DFT results

Within DFT (r2SCAN), HfTiCo2Ge4 [P4mm] is found to have an elastic tensor component C33 of 196.6 GPa, an elastic tensor component C44 of 95.85 GPa, a ν_H of 0.248, a longitudinal wave speed c_L in a polycrystal of 5.362 km/s, a speed of sound (shear waves, polycrystal) of 3.105 km/s and an elastic Debye temperature θ_D of 416.3 K. La3AgN3 [P4/mmm] was studied in DFT-PBEsol, where its elastic tensor component C33 equals 259.4 GPa, its elastic tensor component C44 equals 51.75 GPa, its ν_H equals 0.277, its longitudinal wave speed c_L in a polycrystal equals 5.242 km/s, its speed of sound (shear waves, polycrystal) equals 2.911 km/s and its elastic Debye temperature θ_D equals 368.1 K.